DFT results

r²SCAN run on cubic AlInNb6 [No. 200] finished: mean density of states in a window of roughly ±0.2 eV centred on E_F = 1.311 states/eV per atom